Q: What does ωB97M-V/SMD//B3LYP-D4 with no outer waters give for [Ge(HO₂)₂(OH)₃]− in water (trigonal bipyramidal, singlet, ligand bound by 2 O, protonated at O ×2; ligand, in any protonation state: peroxide)?
A: The HOMO energy is -9.585 eV, the LUMO energy (may be a diffuse state) is 0.791 eV, the continuum solvation energy is -293.2 kJ/mol and the dipole moment (about the center of mass) is 3.66 D.

Q: What does ωB97M-V/SMD//B3LYP-D4 with no outer waters give for [NiF(OH)(H₂O)₄] in aqueous solution (spin-1 octahedral complex)?
A: The HOMO energy is -9.322 eV, the LUMO energy (may be a diffuse state) is 0.605 eV, the continuum solvation energy is -181.0 kJ/mol and the dipole moment is 6.67 D.

Q: What does ωB97M-V/SMD//B3LYP-D4 with no outer waters give for [TiF₂(OH)₃(H₂O)]− in water (geometry: distorted octahedral, multiplicity: 1)?
A: The HOMO energy is -10.556 eV, the LUMO energy (may be a diffuse state) is 0.734 eV, the continuum solvation energy is -322.2 kJ/mol and the dipole moment (about the center of mass) is 8.08 D.

Q: What does ωB97M-V/SMD//B3LYP-D4 with no outer waters give for [VO(O₂)(OH)(H₂O)₃] in aqueous solution (distorted pentagonal bipyramidal, singlet, ligand bound by 2 O; ligand, in any protonation state: peroxide)?
A: The HOMO energy is -9.235 eV, the LUMO energy (may be a diffuse state) is 0.180 eV, the continuum solvation energy is -136.9 kJ/mol and the dipole moment is 9.40 D.

Q: What does ωB97M-V/SMD//B3LYP-D4 with no outer waters give for aqueous-phase [Ga(C₂H₃N₃)(H₂O)₅]3+ (octahedral, singlet, ligand bound by 1 ring N, protonated at ring N; ligand, in any protonation state: 1,2,4-triazole)?
A: The HOMO energy is -11.019 eV, the LUMO energy (may be a diffuse state) is 0.148 eV, the continuum solvation energy is -1878.1 kJ/mol and the dipole moment (about the center of mass) is 14.79 D.

Q: What does ωB97M-V/SMD//B3LYP-D4 with no outer waters give for [Ba(C₆H₄O₂)(H₂O)₈] in aqueous solution (distorted bicapped square antiprismatic, singlet, ligand bound by 2 phenolic O; ligand, in any protonation state: catecholate)?
A: The HOMO energy is -7.173 eV, the LUMO energy (may be a diffuse state) is 0.332 eV, the continuum solvation energy is -206.6 kJ/mol and the dipole moment is 19.16 D.

Q: What does ωB97M-V/SMD//B3LYP-D4 with no outer waters give for [CuF₂(OH)(H₂O)]− in water (square planar, doublet)?
A: The HOMO energy is -9.686 eV, the LUMO energy (may be a diffuse state) is 0.373 eV, the continuum solvation energy is -330.2 kJ/mol and the dipole moment (about the center of mass) is 7.88 D.

Task: estimate the ωB97M-V/SMD//B3LYP-D4 with no outer waters result for Cu(NH₃)₃⁺ (aq) (trigonal planar, singlet).
Answer: HOMO energy -8.301 eV, LUMO energy (may be a diffuse state) 0.702 eV, continuum solvation energy -218.5 kJ/mol and dipole moment (about the center of mass) 0.37 D

Task: estimate the ωB97M-V/SMD//B3LYP-D4 with no outer waters result for aqueous [Cr(NH3)3(H2O)3]³⁺ (octahedral, quartet).
Answer: HOMO energy -12.135 eV, LUMO energy (may be a diffuse state) -0.014 eV, continuum solvation energy -1898.3 kJ/mol and dipole moment (about the center of mass) 1.90 D

Q: What does ωB97M-V/SMD//B3LYP-D4 with no outer waters give for [GeF(OH)₄]− in water (trigonal bipyramidal, S = 0)?
A: The HOMO energy is -10.603 eV, the LUMO energy (may be a diffuse state) is 0.686 eV, the continuum solvation energy is -304.4 kJ/mol and the dipole moment (about the center of mass) is 7.43 D.

Task: estimate the ωB97M-V/SMD//B3LYP-D4 with no outer waters result for aqueous [SbCl2(OH)2]⁻ (seesaw, singlet).
Answer: HOMO energy -8.927 eV, LUMO energy (may be a diffuse state) 0.851 eV, continuum solvation energy -230.0 kJ/mol and dipole moment (about the center of mass) 4.57 D

Q: What does ωB97M-V/SMD//B3LYP-D4 with no outer waters give for the aqueous [Al(OH)(H₂O)₅]²⁺ ion (geometry: octahedral, multiplicity: 1)?
A: The HOMO energy is -10.980 eV, the LUMO energy (may be a diffuse state) is 0.263 eV, the continuum solvation energy is -978.7 kJ/mol and the dipole moment (about the center of mass) is 7.22 D.

Task: estimate the ωB97M-V/SMD//B3LYP-D4 with no outer waters result for aqueous [Rh(H2O)6]³⁺ (octahedral, singlet).
Answer: HOMO energy -11.937 eV, LUMO energy (may be a diffuse state) -0.807 eV, continuum solvation energy -2022.3 kJ/mol and dipole moment (about the center of mass) 5.54 D

Q: What does ωB97M-V/SMD//B3LYP-D4 with no outer waters give for aqueous [PbCl(H2O)3]⁺ (distorted seesaw, singlet)?
A: The HOMO energy is -10.100 eV, the LUMO energy (may be a diffuse state) is 0.521 eV, the continuum solvation energy is -381.3 kJ/mol and the dipole moment (about the center of mass) is 12.96 D.

Task: estimate the ωB97M-V/SMD//B3LYP-D4 with no outer waters result for [SnF(OH)₃(H₂O)₂] in aqueous solution (geometry: octahedral, multiplicity: 1).
Answer: HOMO energy -10.972 eV, LUMO energy (may be a diffuse state) 0.178 eV, continuum solvation energy -180.2 kJ/mol and dipole moment 13.43 D

Q: What does ωB97M-V/SMD//B3LYP-D4 with no outer waters give for aqueous [WO2Cl(OH)2(H2O)]⁻ (distorted octahedral, singlet)?
A: The HOMO energy is -10.021 eV, the LUMO energy (may be a diffuse state) is 0.755 eV, the continuum solvation energy is -284.1 kJ/mol and the dipole moment (about the center of mass) is 7.29 D.

Task: estimate the ωB97M-V/SMD//B3LYP-D4 with no outer waters result for aqueous [Cu(NH3)2(OH)(H2O)2]⁺ (square pyramidal, doublet).
Answer: HOMO energy -9.646 eV, LUMO energy (may be a diffuse state) -0.041 eV, continuum solvation energy -321.2 kJ/mol and dipole moment (about the center of mass) 8.12 D

Task: estimate the ωB97M-V/SMD//B3LYP-D4 with no outer waters result for aqueous C7H5NO4 (singlet, protonated at carboxyl O ×2; ligand, in any protonation state: dipicolinate).
Answer: HOMO energy -10.201 eV, LUMO energy (may be a diffuse state) -0.025 eV, continuum solvation energy -55.7 kJ/mol and dipole moment 5.07 D

Task: estimate the ωB97M-V/SMD//B3LYP-D4 with no outer waters result for the aqueous [In(C₃H₃O₄)(H₂O)₅]²⁺ ion (octahedral, singlet, ligand bound by 1 carboxyl O, protonated at carboxyl O; ligand, in any protonation state: malonate).
Answer: HOMO energy -10.910 eV, LUMO energy (may be a diffuse state) -0.029 eV, continuum solvation energy -942.3 kJ/mol and dipole moment (about the center of mass) 15.84 D

Task: estimate the ωB97M-V/SMD//B3LYP-D4 with no outer waters result for Cu(C₆H₅O)(H₂O)₅⁺ (aq) (octahedral, doublet, ligand bound by 1 phenolic O; ligand, in any protonation state: phenolate).
Answer: HOMO energy -8.248 eV, LUMO energy (may be a diffuse state) -0.829 eV, continuum solvation energy -330.9 kJ/mol and dipole moment (about the center of mass) 11.88 D

Task: estimate the ωB97M-V/SMD//B3LYP-D4 with no outer waters result for aqueous [Cr(C6H5N3)(H2O)5]³⁺ (octahedral, quartet, ligand bound by 1 ring N, protonated at ring N; ligand, in any protonation state: benzotriazole).
Answer: HOMO energy -9.521 eV, LUMO energy (may be a diffuse state) -0.645 eV, continuum solvation energy -1741.0 kJ/mol and dipole moment (about the center of mass) 17.52 D

Task: estimate the ωB97M-V/SMD//B3LYP-D4 with no outer waters result for aqueous [VO3Cl]²⁻ (tetrahedral, singlet).
Answer: HOMO energy -9.329 eV, LUMO energy (may be a diffuse state) 0.884 eV, continuum solvation energy -903.6 kJ/mol and dipole moment (about the center of mass) 4.55 D

Q: What does ωB97M-V/SMD//B3LYP-D4 with no outer waters give for Ni(C₃H₄N₂)(OH)(H₂O)₄⁺ (aq) (octahedral, triplet, ligand bound by 1 ring N, protonated at ring N; ligand, in any protonation state: pyrazole)?
A: The HOMO energy is -9.585 eV, the LUMO energy (may be a diffuse state) is 0.518 eV, the continuum solvation energy is -295.2 kJ/mol and the dipole moment (about the center of mass) is 6.44 D.

Task: estimate the ωB97M-V/SMD//B3LYP-D4 with no outer waters result for aqueous [MnCl(H2O)5]⁺ (octahedral, sextet).
Answer: HOMO energy -9.192 eV, LUMO energy (may be a diffuse state) 0.367 eV, continuum solvation energy -386.9 kJ/mol and dipole moment (about the center of mass) 15.84 D